DFT results

ZrNbSe4 (P2/m) / r²SCAN+rVV10 / formation energy: -1.23 eV/atom